Calculated properties

DFT (r2SCAN) gives Fe4CoAl2 in R-3m a bulk modulus K of 156 GPa.